DFT results

| Crystal | Symmetry | Case | Functional | Result |
|---|---|---|---|---|
| monoclinic Pb$_{3}$SSe$_{2}$ | P2$_{1}$/m | (100) facet, 14.8 Å thick film | HSE06 | electron affinity χ 3.83 eV |
| rhombohedral strontium hexafluorogermanate (SrGeF$_{6}$) | R$\bar{3}$ | neutral F$_{\mathrm{i}}$, supercell of 32 atoms | r²SCAN | net spin magnetization integrated over the cell 1 μB; highest spin moment of any atom 0.675 μB |
| GeSbTe$_{3}$ | - | Pb$_{\mathrm{Sb}}$ in a sheet, site fraction 1/8 | vdW-DF-cx | electronic density of states near the Fermi level (within about 0.4 eV) 0.552 states/eV per atom |
| tetragonal Ca$_{3}$Ag$_{2}$Zn intermetallic | P4/mmm | (110) facet, 5.1 Å thick film | r²SCAN | electronic density of states near the Fermi level (within about 0.2 eV) 0.767 states/eV per atom |